Computed values

r2SCAN+rVV10 run on clean (010) face of orthorhombic NiSi (Pnma, shortest axis b), surface Si atom (bonded to 4 Ni and Si, and to Al of the adsorbate; 0.1 Å above the adsorbate-free surface's top heavy atom; one of 2 alike) beside reacted AlHMe2 (split into CH4Al (on Ni and Si) and CH3 (on Si)), surface coverage 0.89 nm⁻² (remark: the thin slab distorts; the surface is metastable, as it has a lower form; other products may be lower) finished: shortest Si–Ni bond length = 2.27 Å, longest Si–Ni bond = 2.44 Å, r(Si-Si) = 2.51 Å, bond length between surface Si and adsorbate Al = 2.54 Å